Simulation summary

PET-MAD-S 1.6 (machine-learned potential) run on tetragonal Ca-Nb-Au compound Ca3NbAu4 in P4/mmm finished: lowest optical phonon at the zone centre (negative if imaginary) = 34.39 cm⁻¹
r2SCAN meta-GGA run on cubic Mo-Co-Pt compound MoCo4Pt in F-43m (remark: doubtful) finished: lowest optical phonon at the zone centre (negative if imaginary) = -247.0 cm⁻¹
PET-OMat-S (machine-learned potential) run on tetragonal Hf-Ti-Cu compound HfTi2Cu in P4/mmm finished: lowest optical phonon at the zone centre (negative if imaginary) = 107.9 cm⁻¹
PET-MAD-S 1.6 (machine-learned potential) run on Hf3Zr3PtSb2 in P-62m finished: lowest optical phonon at the zone centre (negative if imaginary) = 77.58 cm⁻¹
PET-OMat-S (machine-learned potential) run on tetragonal Ta-Re compound Ta8Re in I4/mmm finished: lowest optical phonon at the zone centre (negative if imaginary) = 75.53 cm⁻¹
BEEF-vdW run on trigonal silver hafnium nitride AgHf2N3 in P-3m1 finished: lowest optical phonon at the zone centre (negative if imaginary) = -47.39 cm⁻¹
optB88-vdW run on tetragonal AsBInSb in P4/mmm finished: lowest optical phonon at the zone centre (negative if imaginary) = -313.1 cm⁻¹
HSE06 hybrid DFT run on La2Ru3CoGa4 in P-4m2 finished: lowest optical phonon at the zone centre (negative if imaginary) = 55.26 cm⁻¹
r2SCAN meta-GGA run on cubic Ta-Hg compound Ta3Hg in Pm-3n finished: lowest optical phonon at the zone centre (negative if imaginary) = 59.80 cm⁻¹
PET-OMat-S (machine-learned potential) run on Mn6CN2 in P-31m finished: lowest optical phonon at the zone centre (negative if imaginary) = 164.9 cm⁻¹
vdW-DF2 run on BiSbTe in Pnma finished: lowest optical phonon at the zone centre (negative if imaginary) = 18.44 cm⁻¹
HSE06 hybrid DFT run on cubic magnesium titanium oxide Mg6TiO8 in Fm-3m, ε_[001] = -1%, uniaxial finished: lowest optical phonon at the zone centre (negative if imaginary) = 190.8 cm⁻¹
rVV10 run on C6H3F3 in C2/c, at 1.5 GPa finished: lowest optical phonon at the zone centre (negative if imaginary) = 42.06 cm⁻¹
PET-MAD-S 1.6 (machine-learned potential) run on BaV5O8 in P4/m finished: lowest optical phonon at the zone centre (negative if imaginary) = 128.4 cm⁻¹
MACE-MPA-0 (machine-learned potential) run on MnCu2Ga in P4/mmm (remark: not the ground state) finished: lowest optical phonon at the zone centre (negative if imaginary) = 127.3 cm⁻¹
GGA-PBEsol run on rhombohedral CaHMgP in R-3m finished: lowest optical phonon at the zone centre (negative if imaginary) = 126.9 cm⁻¹, mean electronic relative permittivity = 7.103, long-wavelength refractive index (mean over directions) = 2.665, birefringence (extraordinary less ordinary index) = -0.077
GGA-PBEsol run on distorted-rutile niobium dioxide in I41/a, +1% equibiaxial strain in (001), other strain components zero finished: lowest optical phonon at the zone centre (negative if imaginary) = 72.10 cm⁻¹
MACE-MPA-0 (machine-learned potential) run on orthorhombic tungsten vanadium chromium nitride WV2CrN4 in Cmmm finished: lowest optical phonon at the zone centre (negative if imaginary) = -148.1 cm⁻¹
PET-MAD-S 1.6+D3(BJ) (machine-learned potential) run on GaBN2 in P-6m2 finished: lowest optical phonon at the zone centre (negative if imaginary) = -222.5 cm⁻¹
SevenNet-l3i5 (machine-learned potential) run on orthorhombic silver cadmium tin sulfide Ag2CdSnS4 in Ama2 finished: lowest optical phonon at the zone centre (negative if imaginary) = 26.01 cm⁻¹
MACE-MPA-0 (machine-learned potential) run on triclinic O8P2Pd3 in P-1 finished: lowest optical phonon at the zone centre (negative if imaginary) = 95.44 cm⁻¹
GGA-PBEsol run on LuFeSi in I4/mmm finished: lowest optical phonon at the zone centre (negative if imaginary) = 101.8 cm⁻¹
CHGNet 0.3.0 (machine-learned potential) run on rhombohedral CNNaO in R3m, under 4 GPa finished: lowest optical phonon at the zone centre (negative if imaginary) = 151.8 cm⁻¹
MACE-MPA-0 (machine-learned potential) run on monoclinic C2Lu2N4O in C2/c finished: lowest optical phonon at the zone centre (negative if imaginary) = 58.65 cm⁻¹